Calculated properties

formula, symmetry, method, theoretical largest spacing between adjacent energy levels near the Fermi level [eV], theoretical energy of the lowest unoccupied state relative to the highest occupied state [eV]
LiTiIrSi, #216, DFT (r2SCAN), 1.220, 1.220
double perovskite strontium aluminum tantalate, -, DD-RSH-CAM, 6.716, 6.716